Computed values

We ran DFT-LDA on S2 Se2 Sn1 V1 (space group No. 156) (remark: doubtful: it includes the strain energy of another functional's geometry) and found that its energy of formation is -0.5 eV/atom.
When the Sc-Al-Bi compound ScAlBi2 (space group No. 166) is calculated with rSCAN (remark: doubtful: it includes the strain energy of another functional's geometry), the energy of formation is -0.2 eV/atom.
When titanium vanadium oxide (TiVO4) (space group No. 44) is calculated with DFT (PBE), the energy of formation is -2.7 eV/atom.
When N4 Pb2 Si1 (space group No. 6) is calculated with PET-OMAD-S (machine-learned potential), the energy of formation is 0.4 eV/atom.
We ran r2SCAN+D3(BJ) on the Mg-Pb compound Mg2Pb (space group No. 225) (remark: doubtful: it includes the strain energy of another functional's geometry) and found that its energy of formation is -0.2 eV/atom. Experiment gives it a formation enthalpy of -52.72 kJ/mol (antifluorite, 300 K).
When niobium chromium ruthenium carbide (Nb5CrRu10C4) (space group No. 83) is calculated with DFT (PBE), the energy of formation is 0.0 eV/atom.
We ran PET-MAD-S 1.6 (machine-learned potential) on Mg1 Pb1 S1 Se1 (space group No. 25) and found that its energy of formation is -1.0 eV/atom.
We ran SevenNet-l3i5+D3(BJ) (machine-learned potential) on silver bismuth oxide (AgBiO2) (space group No. 99) and found that its energy of formation is -0.6 eV/atom.
When the Mg-Pd compound Mg2Pd (space group No. 180) is calculated with DFT-LDA (remark: doubtful: it includes the strain energy of another functional's geometry), the energy of formation is -0.5 eV/atom.
When K6NI3 (space group Fm-3m) is calculated with optB88-vdW (remark: doubtful: it includes the strain energy of another functional's geometry), the energy of formation is -0.9 eV/atom.
When B1 C1 Eu1 Re1 (space group No. 59) is calculated with PBE+U, the energy of formation is 0.1 eV/atom.
We ran DFT (PBE) on zinc-blende SnS and found that its energy of formation is -0.2 eV/atom. In the lab, SnS (Pnma) shows a formation enthalpy of -100 kJ/mol (298 K).
When O6 Te1 W1 (space group No. 99) is calculated with revTPSS, the energy of formation is -1.4 eV/atom.
We ran DFT (PBEsol) on B4 Ga1 N3 P2 (space group No. 160) and found that its energy of formation is -0.4 eV/atom.
When tin cadmium oxide (SnCdO2) (space group No. 129) is calculated with SCAN (remark: doubtful: it includes the strain energy of another functional's geometry), the energy of formation is -1.0 eV/atom.
When K8SeS3 (space group Pm-3m) is calculated with DFT (PBEsol) (remark: doubtful: it includes the strain energy of another functional's geometry), the energy of formation is -1.1 eV/atom.
When tungsten phosphide (WP) (space group No. 216) is calculated with DFT (PBEsol), the energy of formation is 0.6 eV/atom.
We ran DFT (PBE) on hafnium chromium nitride (HfCr2N3) (space group No. 139) (remark: doubtful: it includes the strain energy of another functional's geometry) and found that its energy of formation is -1.0 eV/atom.
When Ga3 In1 Se2 Te2 (space group No. 156) is calculated with r2SCAN meta-GGA (remark: doubtful: it includes the strain energy of another functional's geometry), the energy of formation is -0.5 eV/atom.
When cristobalite SiO2 (space group No. 92) is calculated with r2SCAN meta-GGA, the energy of formation is -3.1 eV/atom. Measurements on it find a formation enthalpy of -215.95 kcal/mol (β-cristobalite, 298 K, low-temperature form, below 523 K).
We ran DFT-LDA on Zr2CN (space group P3m1) (remark: doubtful: it includes the strain energy of another functional's geometry) and found that its energy of formation is -1.6 eV/atom.
When Mg1 O3 Si1 (space group No. 155) is calculated with r2SCAN meta-GGA, the energy of formation is -2.9 eV/atom. In experiments on Mg1 O3 Si1 (enstatite (α1), Pbca), the formation enthalpy is -1550 kJ/mol (298 K).
When vanadium tantalum niobium oxide (VTa2NbO8) (space group No. 35) is calculated with LAK (remark: doubtful: it includes the strain energy of another functional's geometry), the energy of formation is -3.0 eV/atom.
We ran LDA+SOC on S1 Te1 W1 (space group No. 160) (remark: doubtful: it includes the strain energy of another functional's geometry) and found that its energy of formation is -0.5 eV/atom.